Calculated properties

2H-AlCuO<sub>2</sub> by vdW-DF-C09 -> mean electron effective mass 0.66 electron masses
6R-Se<sub>2</sub>Ta, -0.5% uniaxial strain along [11-20] by r2SCAN+D3(BJ) -> lattice constant a 3.465 Å, lattice constant c 37.89 Å, density 8.596 g/cm³, mean distance to the nearest neighbour 2.587 Å, shortest distance from Ta to its first shell of neighbours 2.584 Å, longest distance from Ta to its first shell of neighbours 2.596 Å [lab value: unstrained Se2Ta (2H, P63/mmc): density = 8.66 g/cm³; unstrained Se2Ta (6R, R3m): a = 3.46, c = 37.9 Å (phase reported at Ta excess x 0.03-0.25)]
Al<sub>2</sub>As<sub>3</sub>B<sub>5</sub>Sb<sub>4</sub> in R3m by PET-OMAD-S (machine-learned potential) -> lowest optical phonon at the zone centre (negative if imaginary) 36.58 cm⁻¹
CaMoO<sub>4</sub> in I4<sub>1</sub>/a, at 16 GPa by DFT-r2SCAN -> shear modulus (Hill average) 39.40 GPa, Young's modulus (Hill average) 109.0 GPa, elastic constant C11 252.2 GPa, elastic constant C12 145.8 GPa, elastic constant C13 100.1 GPa [lab value: CaMoO4 (I41/a) at ambient pressure: shear modulus = 40 GPa, Young's modulus = 103 GPa, C11 = 144 GPa (single crystal, 293 K), C12 = 66.4 GPa (single crystal); CaMoO4 (tetragonal, I41/a) at ambient pressure: C13 = 46.6 GPa (single crystal, 298 K)]
rhombohedral LaAlO3 in R-3c, +3% shear strain between [0001] and [11-20] by DFT-HSE06 -> onset of strong absorption (10 per μm) 6.221 eV, reflectance at 589 nm 11.65 %, refractive index at 589 nm 2.037, extinction coefficient at 589 nm 0.000, refractive index at 193 nm 2.746, extinction coefficient at 193 nm 0.290 [lab value: unstrained LaAlO3 (R-3c): refractive index = 2 (single crystal, at 611 nm)]
ErKS<sub>2</sub> in P6<sub>3</sub>/mmc by DFT-HSE06 -> mean electron effective mass 0.54 electron masses
1T-NiTe<sub>2</sub> by r2SCAN+rVV10 -> formation energy -0.25 eV per atom [lab value: formation enthalpy = -21 kcal/mol (298 K)]
Al<sub>2</sub>LaO<sub>6</sub>Sc in P-3m1, +1.5% uniaxial strain along [11-20] by PBE0 -> onset of strong absorption (10 per μm) 6.358 eV, reflectance at 589 nm 9.182 %, refractive index at 589 nm 1.869, extinction coefficient at 589 nm 0.000, refractive index at 193 nm 2.343, extinction coefficient at 193 nm 0.182
Cl<sub>2</sub>FLa in P6<sub>3</sub>/mmc, -0.8% biaxial strain in the (0001) plane by SevenNet-l3i5+D3(BJ) (machine-learned potential) -> energy relative to the unstrained cell 1.406 meV/atom, mean in-plane stress, positive in tension -1.212 GPa
CuS<sub>4</sub>W in P2/c, at 6 GPa by WC -> density of states within about 0.4 eV of the Fermi level 0.472 states/eV per atom
NiTiO3 in R32, R32 order with 88% unlike pairs by rigid-ion Morse (force field) (remark: not the ground state) -> shear modulus (Hill average) 97.00 GPa, Young's modulus (Hill average) 250.4 GPa, highest zone-centre vibration of the computed cell 806.5 cm⁻¹, energy relative to the R-3 order with 25% unlike pairs -13.46 meV/atom, Poisson's ratio (Hill average) 0.291, longitudinal speed of sound in a polycrystal 8.095 km/s
PdFeO2 in R-3m, on the lattice of PdCoO2 by DFT-r2SCAN -> net magnetic moment 0.64 μB per atom